Computed values

Compound & Case & Functional & Remark & Result \\
\hline
vapor-phase conversion of WF$_{6}$ and CH$_{3}$ into WF$_{5}$ and CH$_{3}$F by an abstraction mechanism & - & ωB97X-D3(BJ) & - & first reactant's reacting W–F bond length 1.84 Å; W-F Mayer BO (reacting bond, reactant 1) 1.09; first reactant's Hirshfeld charge on tungsten 0.99 e \\
gaseous WF2Cl3⁺ & singlet, cation of: trichlorodifluorotungsten & ωB97X-D3(BJ) & - & W(center)–F(ligand) distance 1.822 Å; W(center)–Cl(ligand) distance 2.178 Å; bond angle ∠(Cl–W–Cl) 120 °; bond angle ∠(Cl–W–F) 90 °; bond angle ∠(F–W–F) 180 ° \\
gaseous WF2Cl4 & - & PBE0-D3(BJ) & - & W-F bond length (central atom to ligand) 1.839 Å; W-Cl bond length (central atom to ligand) 2.277 Å; q(W) of the central atom, IAO 1.72 e; QTAIM charge on the central W 2.94 e \\
vapor-phase conversion of WF$_{6}$ and SiH$_{3}$ into WF$_{5}$ and SiH$_{3}$F by an abstraction mechanism & - & ωB97X-D3(BJ) & - & first reactant's reacting W–F bond length 1.84 Å; W-F Mayer BO (reacting bond, reactant 1) 1.09; first reactant's Hirshfeld charge on tungsten 0.99 e \\
gaseous WF6(OH2) & - & PBE0-D3(BJ) & - & W-F bond length (central atom to ligand) 1.834 Å; W-O bond length (central atom to ligand) 3.727 Å; q(W) of the central atom, IAO 2.49 e; QTAIM charge on the central W 3.57 e \\
an intermediate of the gas-phase ligand exchange WOF4 + AlH(CH3)2 → WH(O)F3 + Al(CH3)2F & singlet, with both the old and the new bonds & ωB97X-V & - & scissile W–F bond distance 2.23 Å; Mayer bond order for the tungsten–fluorine bond that undergoes cleavage in the reaction 0.27; scissile Al–H bond distance 1.93 Å; Mayer bond order for the aluminum–hydrogen bond that undergoes cleavage in the reaction 0.24; separation of the tungsten and hydrogen atoms between which the reaction forms a bond 1.81 Å; bond order (Mayer) of the W–H bond formed on going from reactants to products 0.68 \\
gaseous WF(OH) & name: fluoro(hydroxo)tungsten & ωB97X-D3(BJ) & a ground state's spin is unsure & W–F distance 1.846 Å; W–O distance 1.815 Å; bond angle ∠(F–W–O) 179 ° \\
WOF$_{4}$ + Si$_{2}$H$_{6}$ → WH(O)F$_{3}$ + SiH$_{3}$SiH$_{2}$F TS (ligand exchange, gas phase) & via the spin-singlet route & ωB97X-V & - & bond-breaking W···F distance 2.11 Å; bond order (Mayer) of the W–F bond undergoing cleavage 0.40; bond-breaking Si···H distance 1.71 Å; bond order (Mayer) of the Si–H bond undergoing cleavage 0.45; length of the forming W–H bond 1.85 Å; W–H Mayer bond order (forming bond) 0.48 \\
gas-phase reaction WF6 + SiH(OSiH3)3 → WHF5 + SiF(OSiH3)3 & second reactant: a molecular model of a hydride; surface modeled: silica & ωB97X-D3(BJ) & - & first reactant's reacting W–F bond length 1.84 Å; W-F Mayer BO (reacting bond, reactant 1) 1.09; first reactant's Hirshfeld charge on tungsten 0.99 e; second reactant's reacting Si–H bond length 1.47 Å; MBO(Si–H) for the reacting bond in the second reactant 0.97; reaction-site Si charge in the second reactant from Hirshfeld population analysis 0.56 e \\
gas-phase reaction WF6 + Si(NH2)3 → WF5 + SiF(NH2)3 & second reactant: a molecular model of a K centre, which is a threefold Si with an unpaired electron; surface modeled: silicon nitride & ωB97X-D3(BJ) & - & first reactant's reacting W–F bond length 1.84 Å; W-F Mayer BO (reacting bond, reactant 1) 1.09; first reactant's Hirshfeld charge on tungsten 0.99 e \\
entrance-channel complex of the gas-phase WF$_{5}$ + H → WF$_{4}$ + HF abstraction & multiplicity = 1 & ωB97X-D3(BJ) & - & scissile W–F bond distance 1.84 Å; Mayer bond order for the tungsten–fluorine bond that undergoes cleavage in the reaction 1.08; separation of the hydrogen and fluorine atoms between which the reaction forms a bond 2.24 Å; bond order (Mayer) of the H–F bond formed on going from reactants to products 0.00 \\
gas-phase ligand-exchange intermediate (reactants WF₆ + AlCl₃, products WClF₅ + AlCl₂F) & singlet, with both the reactant and the product bonds & ωB97X-D3(BJ) & - & scissile W–F bond distance 2.12 Å; Mayer bond order for the tungsten–fluorine bond that undergoes cleavage in the reaction 0.42; scissile Al–Cl bond distance 2.22 Å; Mayer bond order for the aluminum–chlorine bond that undergoes cleavage in the reaction 0.74; separation of the tungsten and chlorine atoms between which the reaction forms a bond 2.60 Å; bond order (Mayer) of the W–Cl bond formed on going from reactants to products 0.56 \\